Calculated properties

| crystal | case | method | remark | result |
|---|---|---|---|---|
| NO-covered Al/Ni-terminated NiAl(110) | 0.94 nm² cell | optB88-vdW//rev-vdW-DF2 | not checked against measurements | integral adsorption energy per adsorbate at 17.0 nm⁻² (negative if bound) -1.16 eV |
| CO-covered Si-terminated tetragonal MoSi₂(112) | 1.24 nm² cell | optB88-vdW//rev-vdW-DF2 | not checked against measurements | integral adsorption energy per adsorbate at 0.8 nm⁻² (negative if bound) -0.75 eV |
| overlayer of NH₃ on Si-terminated C49-TiSi₂(021) (a < c < b setting) | 1.36 nm² cell | RPBE//rev-vdW-DF2 | not checked against measurements; at best metastable in rev-vdW-DF2 | integral adsorption energy per adsorbate at 5.2 nm⁻² (negative if bound) 0.08 eV |
| 1,3-cyclohexadiene on Ir(111) | 1.03 nm² cell, chd: 1,3-cyclohexadiene | optB88-vdW//rev-vdW-DF2 | not checked against measurements | integral adsorption energy per adsorbate at 1.0 nm⁻² (negative if bound) -2.38 eV; integral adsorption energy per adsorbate at 1.9 nm⁻² (negative if bound) -2.24 eV; integral adsorption energy per adsorbate at 2.9 nm⁻² (negative if bound) -2.07 eV |